First-principles data

Sc3O4Br in P4/mmm | r2SCAN | heat of formation: -3.38 eV/atom
Ni2P (dinickel phosphide) in I4/mcm, at the lattice parameters of Ni2B | r2SCAN | mean nearest-neighbour distance: 2.120 angstrom | mean bond length between the P site and its 10 nearest neighbours: 2.122 angstrom
Zr2C (dizirconium carbide) in P-3m1 | PBEsol | V/N: 16.9 Å³/atom
Ba6Ni5O15 in R32, -1% biaxial strain in the (10-10) plane | PBEsol | magnetic moment: 0.08 μB/atom